DFT results

Crystal, System, Functional, Remark, Result
a-HfO₂ (6.7 OH/nm²), "reaction C5H13O2Si* + H2 → C5H14O2Si + H* at a full inhibitor layer of trimethoxy(propyl)silane (bound by Si(nPr)(OMe)3 + H* → SiC5H13O2* + CH4O; 2.5 per nm²), surface cell area 1.19 nm²", rev-vdW-DF2//r²SCAN+rVV10, r2SCAN+rVV10 missed its lab check on layers' densities and losses; a higher saddle may lie on the way; one patch of a glass that a learned potential made; the reference surface relaxed to a lower form, reaction barrier from the adsorbed state 2.02 eV; TS energy relative to separated reactants 1.97 eV
"otherwise H-covered Si0.25Ge0.75(001)-2×1, strained to the lattice of Si (−3.0%)", "reaction Si2H6(g) → SiH3* + SiH3* (dissociative adsorption) at the two atoms of one dimer (bare Si and bare Si), 2.36 nm² cell", rev-vdW-DF2//r²SCAN+rVV10, r2SCAN+rVV10 missed its lab check on barriers; one random arrangement of the alloy, "energy barrier measured from the adsorbed state 0.44 eV; transition state energy with respect to the isolated reactants 0.00 eV; activation energy of the reverse reaction 2.35 eV; Ea,overall (largest energy increase from any state to a later one) 0.44 eV"